Simulation summary

With r2SCAN shifted to the HSE06 gap, we obtain for orthorhombic Li<sub>2</sub>CuAsO<sub>4</sub> in Pmn2<sub>1</sub>, orthorhombic a n<sub>a</sub>(589 nm) of 1.87, an index of refraction for b-polarized light (589 nm) of 1.86 and a refractive index for 589 nm light polarised parallel to the c-axis of 1.88.
Calculations on rhombohedral Zn<sub>2</sub>In<sub>2</sub>Se<sub>5</sub> in R3m, rhombohedral with r2SCAN+rVV10 yield an elastic constant C<sub>11</sub> of 90.4 GPa, an elastic constant C<sub>12</sub> of 40.3 GPa, an elastic constant C<sub>13</sub> of 30.5 GPa, an elastic constant C<sub>33</sub> of 85.9 GPa, an elastic constant C<sub>44</sub> of 12.9 GPa and an elastic constant C<sub>14</sub> of 0.4 GPa.
Calculations on tetragonal Ni<sub>3</sub>Cu in I4/mmm, tetragonal with r2SCAN meta-GGA yield an intraband plasma frequency of 5.49 eV, an RMS Fermi velocity of 3.77 ×10⁵ m/s, a ρ·λ of 8.40 ×10⁻¹⁶ Ω m², a lowest plasma frequency ω<sub>p</sub> of 5.30 eV, a highest plasma frequency ω<sub>p</sub> in any direction of 5.58 eV and a figure of merit ρλ along the optimal transport axis of 8.14 ×10⁻¹⁶ Ω m².
Calculations on monoclinic LiSrInO<sub>3</sub> in P2<sub>1</sub>/m, monoclinic with r2SCAN meta-GGA yield an energy above the hull (EAH) of 29 meV atom⁻¹, a cohesive energy E<sub>c</sub> of 4.65 eV per atom and a theoretical density of 5.47 g/cm^3.
Calculations on Bi2ZrS5 in Cmcm with r2SCAN+SOC yield a VB spin splitting of 0.00 meV, a valence-band spin-splitting constant of 0.00 eV Å, a spin splitting of the conduction band of 0.00 meV and a spin-splitting coefficient α<sub>CB</sub> of 0.00 eV Å.
Calculations on tetragonal Sr<sub>2</sub>Cu<sub>4</sub>SnAs<sub>3</sub> in P-4m2, tetragonal with r2SCAN meta-GGA yield a L* of 64, a CIE 1976 a* coordinate of 5, a CIE b* of -7 and a C* value in CIELAB color space of 9.
With r2SCAN+U, we obtain for triclinic RbMnCl<sub>3</sub>·2H<sub>2</sub>O in P-1, triclinic a V<sub>zz</sub>(Rb) of 2.73 ×10²¹ V/m², an EFG asymmetry (Rb) of 0.73, a size of the Rb NMR quadrupolar coupling C<sub>Q</sub> of 8.80 MHz, a highest pure quadrupole resonance frequency of rubidium of 4.78 MHz, a V<sub>zz</sub>(Mn) of -1.73 ×10²¹ V/m² and an EFG asymmetry (Mn) of 0.37.
With r2SCAN meta-GGA, we obtain for monoclinic NiRh<sub>5</sub>Ga<sub>6</sub> in C2/m, monoclinic an imaginary dielectric function ε<sub>2</sub> (interband only) at 3 eV of 12 and an imaginary dielectric function ε<sub>2</sub> (interband only) at 5 eV of 5.3.
Calculations on triclinic C<sub>26</sub>H<sub>36</sub>Cd<sub>2</sub>N<sub>2</sub>S<sub>6</sub> in P-1, triclinic with r2SCAN+rVV10 yield a heat of formation of -0.08 eV per atom.
Calculations on BaAgBiSe3 in P21/m with HSE06 hybrid DFT yield a calculated minimum direct energy gap of 1.65 eV, a calculated band-gap energy (incl. SOC) of 0.99 eV and a calculated minimum direct band gap with spin-orbit coupling of 1.07 eV.
Calculations on orthorhombic La<sub>4</sub>AuGe<sub>3</sub> in Pmm2, orthorhombic with r2SCAN meta-GGA yield a ⟨V<sub>Bader</sub>⟩(La) of 25.1 Å^3, a ⟨V<sub>Bader</sub>⟩(Au) of 31.6 Å^3 and a ⟨V<sub>Bader</sub>⟩(Ge) of 29.4 Å^3.
With r2SCAN+rVV10, we obtain for C14H18CuMo4N10O13 in P-1 a mean Bader effective charge Q<sub>B</sub> of Cu of 1.29 e, a mean Bader effective charge Q<sub>B</sub> of Mo of 2.77 e, a mean Bader effective charge Q<sub>B</sub> of C of 0.51 e, a mean Bader effective charge Q<sub>B</sub> of O of -0.98 e, a mean Bader effective charge Q<sub>B</sub> of N of -0.92 e and a mean Bader effective charge Q<sub>B</sub> of H of 0.14 e.
With r2SCAN meta-GGA, we obtain for rhombohedral hafnium indium carbide (Hf<sub>2</sub>InC) in R3m, rhombohedral a V<sub>zz</sub>(In) of -25.5 ×10²¹ V/m², an EFG asymmetry (In) of 0.00, a size of the In NMR quadrupolar coupling C<sub>Q</sub> of 475 MHz, a highest pure quadrupole resonance frequency of indium of 79.2 MHz, a V<sub>zz</sub>(C) of 0.24 ×10²¹ V/m² and an EFG asymmetry (C) of 0.00.
With r2SCAN meta-GGA, we obtain for orthorhombic La<sub>2</sub>CuGa in Pmmn, orthorhombic an ε<sub>1</sub> at 633 nm of -7.9 and an imaginary relative permittivity (2nk) at 633 nm of 24.
With r2SCAN meta-GGA, we obtain for hexagonal Nb<sub>4</sub>ZnC<sub>2</sub>S in P-6m2, hexagonal a Nb 4d partial density of states at the Fermi level per eV per Nb atom of 0.80, a Zn 3d partial density of states at the Fermi level per eV per Zn atom of 0.023, a C 2p partial density of states at the Fermi level per eV per C atom of 0.085 and a S 3p partial density of states at the Fermi level per eV per S atom of 0.12.
Calculations on orthorhombic Cr<sub>6</sub>NiIr<sub>5</sub> in Immm, orthorhombic with r2SCAN meta-GGA yield a magnitude of the Cr spin magnetic moment with spin-orbit coupling of 2.58 μ_B.